Simulation summary

formula & symmetry & case & functional & remark & O 1s BE shift vs. defect-free bulk in the initial-state approximation (single atom 3.8 Å from the defect centre, higher-valued of 2 environments at this distance) [eV] & initial-state O 1s BE shift vs. pristine bulk (one atom, 4.5 Å from defect center) [eV] \\
\hline
quartz (silicon(IV) oxide) & P3$_2$21 & point defect $\mathrm{Si_{i}}$, in the q = +2 charge state & r2SCAN & such values missed their lab check & 3.03 & 1.74 \\